Crystal  System  Theory  Remark  Result
MgAl2O4 in the amorphous state  one Kr atom, most favorable site in one cell, center to nearest glass atom 0.26 Å before insertion, shortest contact after insertion 2.60 Å for Kr–Mg, no thermal motion  r2SCAN+rVV10  a learned potential made the glass; bonds of the glass change  harmonic wavenumber of the guest with the glass held still (highest mode) 190 cm-1; harmonic wavenumber of the guest with the glass held still (2nd highest mode) 150 cm-1; harmonic wavenumber of the guest with the glass held still (3rd highest mode) 100 cm-1
cuprite Cu2O  Nb substituting for Cu  r2SCAN  the spin is unsure  unpaired electrons (charge 0) 2; unpaired electrons (charge -1) 1; unpaired electrons (charge -2) 0.0; local moment on the Nb atom (charge 0, in its PAW sphere) 0.89 μB; local moment on the Nb atom (charge -1, in its PAW sphere) 0.34 μB